Crystal, Case, Theory, Remark, Axial ¹⁸¹Ta hyperfine coupling b (A∥ = a + 2b) [MHz]
baddeleyite-type HfO2, "defect pair of Ta at the Hf position and Ca at the Hf position, charge -2, spin 1/2, about C1 symmetry, nucleus: Ta with 7 O at 1.96 to 2.26 Å, part of the defect and with the most spin", PBEsol on HSE06 geometries, "transition-metal guests' couplings missed their lab check; the orbital term is left out, and may be large; the isotropic part lacks core polarization", -60.2